{"formula": "orthorhombic TaPd₂", "sg": "Immm", "case": "silver dopant on a palladium site, 1 in every 18 substituted", "xc": "DFT-r2SCAN", "DOS within ~0.4 eV of E_F [states/eV per atom]": 0.549}
{"formula": "orthorhombic LaAu₃Al₃", "sg": "Pmmn", "xc": "DFT-PBEsol", "DOS within ~0.4 eV of E_F [states/eV per atom]": 0.413, "G_H [GPa]": 36.13, "E_Hill [GPa]": 97.68, "isotropic Poisson ratio (VRH)": 0.352, "aggregate compressional wave velocity V_P [km/s]": 3.958, "speed of sound (shear waves, polycrystal) [km/s]": 1.892}
{"formula": "monoclinic InGa₄AlSb₆", "sg": "Cm", "xc": "DFT-PBEsol", "frequency of the lowest Γ-point optical mode (negative values denote imaginary frequencies) [cm^-1]": 35.35}
{"formula": "θ-Al₂Cu", "sg": "I4/mcm", "xc": "MS2", "DOS within ~0.4 eV of E_F [states/eV per atom]": 0.338}
{"formula": "(100) orthorhombic Ba₂CaS₃ surface", "sg": "Immm", "case": "film 6.4 angstroms in thickness", "xc": "DFT-PBEsol", "surface energy γ [J/m^2]": 0.85}
{"formula": "Ag3AuSn2Ti2Te8", "sg": "C2", "xc": "DFT-r2SCAN", "formation energy referenced to the Fmm2 phases of Ag₂SnTiTe₄ and Au₂SnTiTe₄ [meV/atom]": 0.609}
{"formula": "NaHgPS4", "sg": "I-4", "case": "(100) surface, 6.3 Å film", "xc": "DFT-HSE06", "remark": "doubtful: it includes the strain energy of another functional's geometry", "surface energy γ [J/m^2]": 0.11}
{"formula": "(100) tetragonal FeCoGa surface", "sg": "I4mm", "case": "film 7.1 angstroms in thickness", "xc": "HSE12s", "DOS within ~0.2 eV of E_F [states/eV per atom]": 0.218, "spin polarization P close to the Fermi level [%]": 47.97, "highest spin magnetic moment among all atomic sites [μ_B]": 3.397}
{"formula": "YSc2ZrSb2", "sg": "I4mm", "case": "neutral Y vacancy, 30-atom cell", "xc": "TM", "DOS within ~0.4 eV of E_F [states/eV per atom]": 1.082}
{"formula": "hexagonal SrAuP", "sg": "P-6m2", "xc": "DFT-r2SCAN", "DOS within ~0.4 eV of E_F [states/eV per atom]": 0.163}
{"formula": "rhombohedral NaAlPb₂O₆", "sg": "R3", "xc": "DFT (LDA)", "atomic volume [Å3/atom]": 12.0}
{"formula": "monoclinic GaB₂P₃", "sg": "Cm", "case": "sulfur dopant on a phosphorus site (site 2 of 6), 1 in every 12 substituted", "xc": "DFT-r2SCAN", "unit cell dimension a [Å]": 17.78, "unit-cell parameter b [Å]": 3.424, "c lattice constant [Å]": 5.683, "average distance from the dopant site to its 4 nearest neighbors [Å]": 2.171, "atomic volume change ΔΩ/Ω_0 [%]": 0.393}
{"formula": "orthorhombic ZrTi₂GeO₈", "sg": "C222", "case": "neutral oxygen vacancy defect (next to 2 Ti and 1 Zr), 72-atom cell, μ_i = μ_i(pure element)", "xc": "DFT-PBEsol", "E_f [eV]": 5.40}
{"formula": "Sr2SnO4", "sg": "P42/ncm", "case": "Fe substituting for Sn, 1 in 4", "xc": "DFT-HSE06", "substitutional energy [eV]": 1.55}
{"formula": "AlB2-type TiB₂", "sg": "P6/mmm", "case": "bismuth dopant on a titanium site, 1 in every 8 substituted", "xc": "DFT-PBEsol", "substitutional energy [eV]": 10.05}
{"formula": "Ba3CaPd2O6", "sg": "C2", "xc": "revTPSS", "remark": "doubtful", "m_h* (harmonic average over directions) [m₀]": 2.060}
{"formula": "(10-10) trigonal Co₂Ni₂Cu surface", "sg": "P-3m1", "case": "film 6.4 angstroms in thickness", "xc": "DFT-r2SCAN", "DOS within ~0.2 eV of E_F [states/eV per atom]": 0.994, "spin polarization P close to the Fermi level [%]": -69.65, "highest spin magnetic moment among all atomic sites [μ_B]": 2.067}
{"formula": "CaSO4", "sg": "I41/a", "case": "In substituting for Ca, 1 in 8", "xc": "DFT-r2SCAN", "net spin magnetic moment per cell [μ_B]": 1, "highest spin magnetic moment among all atomic sites [μ_B]": 0.414}
{"formula": "Y2Cu8Al3Ga", "sg": "P-4m2", "xc": "SevenNet-l3i5 (machine-learned potential)", "speed of sound (shear waves, polycrystal) [km/s]": 2.295, "Debye temperature from elastic wave velocities [K]": 311.5}
{"formula": "trigonal BaSn₂Te₃", "sg": "P-3m1", "xc": "DFT-PBEsol", "electron effective mass m* [m₀]": 0.17}
{"formula": "tetragonal ScPt₂In", "sg": "P4/mmm", "xc": "PET-MAD-S 1.6 (machine-learned potential)", "formation enthalpy [eV atom⁻¹]": -0.99}
{"formula": "(010) orthorhombic TeO₂ surface", "sg": "Ima2", "case": "film 13.1 angstroms in thickness", "xc": "DFT-PBEsol", "surface energy γ [J/m^2]": 0.39}
{"formula": "zircon-type HoVO₄", "xc": "DFT-PBEsol", "highest spin magnetic moment among all atomic sites [μ_B]": 3.873}
{"formula": "hexagonal Zn₂In₃", "sg": "P6₃/mmc", "case": "neutral antisite indium on the zinc sublattice, Zn-rich environment, 30 atoms per supercell", "xc": "DFT-r2SCAN", "remark": "doubtful", "E_f [eV]": 0.09}